First-principles data

Crystal  Symmetry  Case  Functional  Remark  Calculated bandgap energy [eV]  observed
tetragonal GePbO2  P4mm  at 3 GPa  HSE06@PBE  -  1.2  -
orthorhombic V3NbC4  Cmmm  using the Ta3NbC4 cell parameters  r2SCAN meta-GGA  -  0.0  -
monoclinic Sb4Se3Te3  Pm  -  GLLB-SC  -  0.6  Sb2Se1.5Te1.5 (alloy): optical gap = 0.09 eV (optical properties)
WCo2Al  P4/mmm  on the lattice of NbCo2Al  GGA-PBE  -  0.0  -
Ga5C3N  P63mc  -  HSE06@PBE  -  1.3  -
α-NaOH  Cmcm  -1.5% uniaxial strain along [100]  revPBE+D3(BJ)  -  3.0  -
tetragonal Sr2Hf2O5Te  I422  at 2 GPa  optB86b-vdW  -  1.8  -
cubic Cs2CuF6  Fm-3m  -4.5% biaxial strain parallel to (001)  PW91  doubtful: the gap is so narrow that the bands may be crossed or inverted  0.1  -
fluorite-type SiO2  Fm-3m  -  PBE0@PBE  -  4.4  SiO2 (amorphous, fused silica): band gap = 9.0 eV (298 K)
rhombohedral C3Si2  R3m  -  GFN1-xTB (tight binding)  -  1.0  -
tetragonal La2YAlO6  P4/mmm  using the La2ScAlO6 cell parameters  HSE03  -  2.6  -
tetragonal Hg2TeS  P-4m2  -  PBE0  -  0.6  -